{"formula": "MgRhPdCu", "sg": "F-43m", "xc": "r2SCAN meta-GGA", "average QTAIM charge of Mg [e]": 1.59, "average QTAIM charge of Rh [e]": -0.85, "average QTAIM charge of Pd [e]": -0.82, "average QTAIM charge of Cu [e]": 0.08}
{"formula": "Na2Pr4O2Cl9", "sg": "P21/m", "xc": "HSE06 hybrid DFT", "remark": "4f levels left out", "theoretical bandgap energy [eV]": 1.29}
{"formula": "Pt9Cu2Ag", "sg": "P4/mmm", "xc": "r2SCAN meta-GGA", "bulk elastic modulus [GPa]": 237}
{"formula": "FeTe2O5Br", "sg": "P21/c", "xc": "r2SCAN+U+rVV10", "hole effective mass along the c axis [m_0]": 0.83}
{"formula": "Sc3IrIn2", "sg": "Cmmm", "xc": "r2SCAN meta-GGA", "real part of the relative permittivity at 633 nm": 2.4, "ε″(633 nm)": 18}
{"formula": "MgRu4Si3", "sg": "P4/mmm", "xc": "r2SCAN meta-GGA", "unsigned quadrupole coupling constant (QCC) of Ru [MHz]": 15.9, "highest Ru NQR frequency [MHz]": 4.76}
{"formula": "Hf2ZrP", "sg": "Cmcm", "xc": "r2SCAN meta-GGA", "V/N [Å3/atom]": 19.4}
{"formula": "Fr3Al2H9", "sg": "P63/mmc", "xc": "r2SCAN meta-GGA", "Vzz at the Al nucleus [×10²¹ V/m²]": 1.07, "asymmetry parameter of the electric field gradient at Al": 0.00, "unsigned quadrupole coupling constant (QCC) of Al [MHz]": 3.80, "highest Al NQR frequency [MHz]": 1.14}
{"formula": "Sc2Rh2Al", "sg": "Immm", "xc": "r2SCAN meta-GGA", "stiffness coefficient c44 [GPa]": 15.8, "stiffness coefficient c55 [GPa]": 31.0, "stiffness coefficient c66 [GPa]": 51.5}
{"formula": "V2MnFe", "sg": "Fm-3m", "xc": "r2SCAN meta-GGA", "V/N [Å3/atom]": 13.2}
{"formula": "CsInSnBr6", "sg": "P312", "xc": "r2SCAN+rVV10", "unsigned quadrupole coupling constant (QCC) of In [MHz]": 11.4, "highest In NQR frequency [MHz]": 1.91, "Vzz at the Sn nucleus [×10²¹ V/m²]": 1.33, "asymmetry parameter of the electric field gradient at Sn": 0.00, "Vzz at the Br nucleus [×10²¹ V/m²]": 20.9, "asymmetry parameter of the electric field gradient at Br": 0.89}
{"formula": "VRh2Cu", "sg": "P4/mmm", "xc": "r2SCAN meta-GGA", "magnetization [T]": 0.062, "spin polarization of the density of states at the Fermi level [%]": 55}